At the r2SCAN+rVV10 level, a-Al₀.₄₅Sr₀.₂₇Si₀.₂₃Ba₀.₀₅OxNy (N/(N+O) = 0.32) (remark: a learned potential made the glass) shows a harmonic heat capacity (100 K) of 0.221 J/(g K), a harmonic heat capacity (150 K) of 0.332 J/(g K), a harmonic heat capacity (200 K) of 0.424 J/(g K), a harmonic heat capacity (250 K) of 0.498 J/(g K), a harmonic heat capacity (300 K) of 0.557 J/(g K) and a harmonic heat capacity (400 K) of 0.640 J/(g K).

At the r2SCAN+rVV10 level, a-Ta₀.₅₇Ga₀.₃₁Hf₀.₁₂O₂.₁₃ (remark: a learned potential made the glass) shows a mean Born charge (Ga) of 3.21 e, a mean Born charge (Hf) of 5.15 e, a mean Born charge (O) of -2.32 e and a mean Born charge (Ta) of 5.82 e.